{"formula": "Ag3 Co3 Cu1 Pt1", "sg": "P-4m2, tetragonal", "xc": "OFR2", "net moment [μB per atom]": 0.71}